DFT results

Within r²SCAN with spin–orbit coupling, V3Mo2Cr2 (space group C2/m) is found to have an orbital magnetic moment of chromium with spins along the b axis of -0.012 μ_B, an orbital moment μ_L of Mo for spins parallel to [−0.68 0 1] of -0.004 μ_B and an orbital moment μ_L of Cr for spins parallel to [−0.68 0 1] of -0.012 μ_B.
Ti3FeN (space group Cmcm) was studied in r²SCAN with spin–orbit coupling, where its local orbital moment on Fe for spin quantisation along the c axis equals 0.022 μ_B and its orbital moment μ_L of Fe for spins parallel to [1 −0.37 0] equals 0.026 μ_B.
Within r²SCAN with spin–orbit coupling, Ni9Mn2Mg (space group P4/mmm) is found to have a local orbital moment on Mn for spin quantisation along the c axis of 0.013 μ_B and an orbital contribution to the Mn magnetic moment with spins oriented along the a axis of 0.012 μ_B.
Within r²SCAN with spin–orbit coupling, CoZrAs2 (space group P4/nmm) is found to have a local orbital moment on Zr for spin quantisation along the c axis of 0.002 μ_B, an orbital contribution to the Zr magnetic moment with spins oriented along the a axis of 0.005 μ_B and an orbital contribution to the Co magnetic moment with spins oriented along the a axis of 0.038 μ_B.